Crystal & Case & Functional & Remark & Length of the new Al-O bond in the product [Å] \\
\hline
methylated amorphous SiO2 (a model of SiOCH), with 2.8 Si-CH3 and 1.4 OH per nm² & reaction O-H* + AlEt3 → O-AlEt2* + C2H6 (AlEt3 = triethylaluminium), 1.45 nm² cell & r²SCAN+rVV10 & one patch of a glass that a learned potential made; the slab may have a lower form & 1.71 \\